Computed values

1. KBe₂BO₃F₂ (R32), uniaxial strain ε = +1.6% along [112̄0]: mBJ mean electron mass 0.69 m_e
2. LaScAl₂O₆ (P3̄m1), under biaxial strain of -0.5% in the (101̄0) plane: GGA-PBE mean electron mass 0.41 m_e
3. Ga₇Te₁₀ (R32), at 8 GPa: r²SCAN mean electron mass 0.31 m_e
4. Sn₂GeSiO₈ (Cmmm), ε = -3% along [010], all other strain components zero: GGA-PBEsol mean electron mass 0.24 m_e
5. zinc metastannate (C2/m), +2.25% shear deformation between [100] and [010]: GGA-PBE mean electron mass 0.16 m_e
6. Mg₂Zn₃O₅ (I4̄m2): vdW-DF-cx mean electron mass 0.24 m_e
7. HgZnS₂ (P6₃mc), uniaxial strain ε = +2.25% along [11̄00]: GGA-PBE mean electron mass 0.06 m_e
8. CsGeCl3 (Pm-3m), on the lattice of CsGeBr3: GGA-PBEsol mean electron mass 0.22 m_e